DFT results

* the reaction MoF5* → MoF4* + F* on Si-terminated Mo3Si(110) precovered with 17.7 Mo per nm², 1.35 nm² cell: r2SCAN+rVV10//rev-vdW-DF2 (remark: the same calculation in rev-vdW-DF2 missed its lab check on clean surfaces' barriers; further bonds break past the saddle) transition-state level on the energy profile, with the gas-phase reactant as zero -6.41 eV
* polar orthorhombic (Pca21) ZrO2 with Y on 12.5% of the cation sites and compensating vacancies on 3.12% of the O sites, (001) film at -2% biaxial strain, one quasi-random Zr28Y4O62 cell: r2SCAN+rVV10 (remark: not checked against measurements; a more distorted form of the stress-free polar phase is lower; linear only in small fields) direction-averaged clamped-strain static permittivity 31.5, ε⊥ (static, normal to the film plane, fixed strain) 50.9, εaa(0) at fixed strain, a being the long axis 19.4, b-axis static k value at fixed strain 24.3, static dielectric constant along the polar c axis at fixed strain 50.9
* transition state for gas-phase ligand exchange between WH2Cl3 and SiH4 to give WH3Cl2 and SiH3Cl, doublet path: ωB97X-D3(BJ) magnitude of the imaginary vibrational frequency 240 cm-1, length of the additional W-Si bond between the two reactants 3.07 angstrom, Mayer bond order of the additional W–Si bond between the two reactants 0.24, Hirshfeld charge of the first reactant fragment -0.03 e, α minus β electron population on the first reactant's atoms 1.01
* fluorinated bixbyite In2O3(111), F areal density 3.4 × 10¹⁴ cm⁻², ligand transfer F* + AlCl(CH3)2 → CH3* + AlFCl(CH3), which hands CH3 to a top In atom (originally bonded to 3 O and 3 F; already with 1 CH3 in place of as many F), 1.78 nm² cell: HSE06-D3(BJ)//r2SCAN+rVV10 (remark: not checked against measurements; the reagent may bind far more strongly at the surface's O) initial-state adsorption energy E_ads (negative values indicate binding) -2.48 eV